Task: estimate the r2SCAN meta-GGA result for neutral interstitial Li (Liᵢ) in In₅GaAs₅Sb in Cm (36 atoms/cell).
Answer: maximum atomic displacement in the host lattice 0.118 Å